Calculated properties

MgCa5 (P-6m2), Ag dopant on a Mg site (AgMg), 1 in every 4 substituted
functional: GGA-PBEsol
mean distance between the dopant and its 12 nearest neighbours: 3.591 Å
change in average atomic volume: 0.880 %

ceria (cerium(IV) oxide), neutral O vacancy defect (VO), 48-atom simulation cell
functional: GGA-PBEsol
total spin moment per cell: 2 Bohr magnetons
highest spin magnetic moment among all atomic sites: 0.123 Bohr magnetons

A15 IrCr3, Pt dopant on an Ir site (PtIr), 1 in every 8 substituted
functional: rev-vdW-DF2
mean density of states in a window of roughly ±0.4 eV centred on EF: 1.399 states/eV per atom

MgCaBa6 (I4/mmm)
functional: MACE-MPA-0 (machine-learned potential)
stiffness matrix element C44: 9.88 GPa
Poisson's ratio (Hill): 0.283
polycrystalline longitudinal elastic wave velocity vl: 2.327 km s⁻¹
polycrystalline transverse sound velocity: 1.279 km s⁻¹
θD from elastic constants: 112.1 K

CuZr6Te2 (P31m)
functional: GGA-PBEsol
mean density of states in a window of roughly ±0.4 eV centred on EF: 0.706 states/eV per atom

Ag2HgSiS2Se2 (C2)
functional: r²SCAN
cell parameter a: 13.00 Å
unit cell dimension b: 5.688 Å
lattice parameter c: 5.726 Å

Cu3AgTi2 (P3m1)
functional: LDA
mean density of states in a window of roughly ±0.2 eV centred on EF: 0.828 states/eV per atom

CdYCsBr6(11-20) slab (P312), 14.3 Å thick
functional: r2SCAN+SOC
remark: doubtful: it includes the strain energy of another functional's geometry
surface energy per unit area: 0.17 J/m^2

PtIrBaO6 (P312)
functional: HSE
atomic volume: 15.2 A^3/atom

BaSr4O5 (C2/m), (010) surface, 7.3 Å film
functional: LDA
calculated Eg^dir: 1.938 eV

AlB2-type hafnium diboride, Al dopant on a Hf site (AlHf), x_Al = 12.5%
functional: OFR2
mean density of states in a window of roughly ±0.4 eV centred on EF: 0.090 states/eV per atom

Pd10ScLaGe4 (C2/m)
functional: r2SCAN+rVV10
mean density of states in a window of roughly ±0.4 eV centred on EF: 0.443 states/eV per atom

Ga3NiCa3 (P-1), Fe dopant on a Ni site (FeNi), 1 in every 4 substituted
functional: GGA-PBEsol
cell parameter a: 4.188 Å
unit cell dimension b: 5.884 Å
lattice parameter c: 13.77 Å
mean distance between the dopant and its 4 nearest neighbours: 2.409 Å
change in average atomic volume: 0.162 %

CrNb4N5(110) slab (I4/m), 9.7 Å thick
functional: GGA-PBEsol
surface energy per unit area: 2.01 J/m^2

Na2ZrF6 (sodium hexafluorozirconate(IV)) (P-31m), neutral native Zr interstitial (Zr_i), 27-atom host supercell, chemical potentials taken from the elemental phases
functional: GAM
remark: doubtful: it includes the strain energy of another functional's geometry
formation energy E_f: 4.77 eV

Ac2MgO4(100) slab (I4/mmm), 5.9 Å thick
functional: HSE
calculated Eg^dir: 2.445 eV